First-principles data

An O atom (bonded to 1 In, 1 Ga and 1 Zn; 3.14 Å from the defect) at interstitial H (charge -1; as H on metal; nearest metals In at 1.9 Å, In at 2.0 Å, Zn at 3.3 Å, Zn at 3.3 Å and Ga at 3.3 Å) in amorphous form of InGaZnO4 was studied in LAK on r2SCAN geometries (remark: such values missed their lab check; a learned potential made the glass; usually not the lowest form at this charge), where its ¹⁷O QCC (C_Q) equals 4.32 MHz.